Computed values

Formula	Symmetry	Theory	Formation energy from the elements [eV atom⁻¹]
Ba4Al	I4/m	DFT-PBEsol	-0.07